{"compound": "monoclinic HfO2", "space_group": "P21/c", "system": "S on O's site, charge +4, on the O site with 3 Hf at 2.04 to 2.14 Å, atom: Hf with 6 O at 2.02 to 2.26 Å and 1 S at 2.51 Å, 2.4 Å from the defect", "method": "r2SCAN ΔSCF", "remark": "such values missed their lab check, which had only other elements; metastable, as the same atoms form a lower defect; the frozen core may make Hf's shifts 10 to 20% too large", "Hf 4f core-level shift (CLS) referenced to the ideal bulk crystal [eV]": 0.72, "initial-state term of ΔE_B(Hf 4f) (defective minus perfect crystal) [eV]": 0.84, "screening contribution to the Hf 4f binding-energy shift with respect to the pristine crystal [eV]": -0.12}